Computed values

Q: What does HSE06 on r2SCAN geometries give for an O atom (bonded to 2 In, 1 Ga and 1 Zn; 3.63 Å from the defect) at an O vacancy (charge 0; the missing O was bonded to 1 In and 2 Ga; nearest metals Ga at 1.7 Å, In at 1.9 Å, Ga at 2.4 Å, In at 3.3 Å and Ga at 3.4 Å) in InGaZnO₄ quenched into the amorphous state at 3 K ps⁻¹ (remark: such values missed their lab check; a learned potential made the glass)?
A: The C_Q (e²qQ/h) of ¹⁷O is -3.28 MHz.